Simulation summary

Compound & System & Method & Remark & Result \\
\hline
cleavage of the Si-C bond of SiF3-CH2F by water in aqueous solution, with SiF3-CH2F as a cluster model of a low-k film as made or after a plasma & neat H₂O, associative path, 3 added explicit H₂O & LC-ωPBE-D3(BJ)/SMD//B3LYP-D4 & this method missed its lab check & relative Gibbs energy of the pre-reactive complex (25 °C, separated reactants as zero) 29.9 kJ mol⁻¹; free energy of TS1 (Si–O formation with H transfer) relative to the isolated reactants at 25 °C 41.4 kJ mol⁻¹; relative Gibbs energy of the intermediate adduct (25 °C, separated reactants taken as zero) 3.1 kJ mol⁻¹; Gibbs energy at 25 °C of the second transition state, where the Si–C bond is cleaved and hydrogen is transferred, referenced to infinitely separated reactants 128.2 kJ mol⁻¹; Gibbs free energy of the product complex relative to the separated reactants at 25 °C -94.9 kJ mol⁻¹ \\
β-Si3N4(0001) (6.0 OH/nm², 6.0 NH/nm²) & F atom (bonded to W; accepting 2 H bonds from O) of intact adsorbed WF6, areal coverage of 0.67 per square nanometer & PBEsol ΔSCF on r²SCAN+rVV10 geometries & not checked against measurements; the surface is metastable, as it has a lower form; a bond of the surface opens & F 1s binding energy shift relative to F bonded to W in gas-phase WF6 -3.03 eV \\
transition state for the gas-phase protolysis reaction SiHCl2CH3 + HCl → SiHCl3 + CH4 & singlet pathway & ωB97X-D3(BJ) & - & Si-C distance (breaking bond) 2.10 Å; breaking-bond Si-C MBO 0.66; H-Cl distance (breaking bond) 1.73 Å; breaking-bond H-Cl MBO 0.32; d(Si–Cl) of the forming bond 2.48 Å; forming-bond Si-Cl Mayer BO 0.59 \\
clean AlN(10-10) & N atom (in C2H6N; bonded to 2 C, and to Al of the surface) of the adsorbed product of the step Ti(NMe2)4 → Ti(NMe2)3* + NMe2*, areal coverage of 1.08 per square nanometer & PBEsol ΔSCF on r²SCAN+rVV10 geometries & its lab check passed, but had no case like this; the product may have lower forms & binding energy Eb of the nitrogen 1s level with respect to the vacuum level of the surface without adsorbates (calibrated to one measured line) 402.71 eV; N 1s chemical shift referenced to the substrate's own N 1s line 1.36 eV \\